At the MACE-MPA-0 (machine-learned potential) level, rhombohedral CaMgSiCO6 in R3 (remark: doubtful: the cell and its end members may not have kept one structure) shows a formation energy referenced to the R-3 phases of CaMgC2O6 and CaMgSi2O6 of 119.8 meV per atom.